DFT results

| Crystal | Symmetry | Method | Result | experiment |
|---|---|---|---|---|
| KCuZrS3 | Cmcm | r²SCAN | ρ 3.71 g/cm³; energy above the convex hull of competing phases -73 meV atom⁻¹; E_coh 4.71 eV/atom | - |
| Ca₃V₁₂O₂₉(BO₃) | P1, no. 1 | HSE | ρ 3.18 g/cm³; energy above the convex hull of competing phases 34 meV atom⁻¹ | - |
| Mg3WO6 | R3 | r²SCAN | ρ 5.58 g/cm³; energy above the convex hull of competing phases 20 meV atom⁻¹; E_coh 5.78 eV/atom | - |
| RuIrZn6 | Cmcm | r²SCAN | ρ 10.55 g/cm³; E_coh 2.99 eV/atom; D(EF) 0.292 per eV per atom | - |
| thortveitite (Sc2Si2O7) | C2/m | r²SCAN | ρ 3.39 g/cm³; energy above the convex hull of competing phases -31 meV atom⁻¹; E_coh 6.83 eV/atom | density 3.39 g/cm³ |
| YAgTe₂ | P4̄2₁m, no. 113 | r2SCAN+rVV10 | ρ 6.39 g/cm³; energy above the convex hull of competing phases 2 meV atom⁻¹; E_coh 4.20 eV/atom | density 6.45 g/cm³ (tetragonal, AgGdTe2 type, X-ray) |
| MgAgAl | Cmcm, no. 63 | r²SCAN | ρ 4.89 g/cm³; energy above the convex hull of competing phases -11 meV atom⁻¹; E_coh 2.88 eV/atom; D(EF) 0.21 per eV per atom | - |
| YCuTe₂ | P3̄m1, no. 164 | r2SCAN+rVV10 | ρ 5.98 g/cm³; energy above the convex hull of competing phases 101 meV atom⁻¹; E_coh 4.35 eV/atom | - |
| PbZn6Pd7F42 | R-3 | r2SCAN0 | ρ 5.10 g/cm³; energy above the convex hull of competing phases 17 meV atom⁻¹ | - |
| Cu₂Ti₃O₈ | C2/m, no. 12 | r2SCAN+U | ρ 4.65 g/cm³; energy above the convex hull of competing phases 85 meV atom⁻¹ | - |
| Sr₂PdPtO₆ | P2₁/m, no. 11 | r2SCAN+rVV10 | ρ 7.04 g/cm³; E_coh 4.88 eV/atom | - |
| La₄Sc₄PS₁₀Cl | P1, no. 1 | r²SCAN | ρ 4.03 g/cm³; energy above the convex hull of competing phases 50 meV atom⁻¹; E_coh 5.62 eV/atom | - |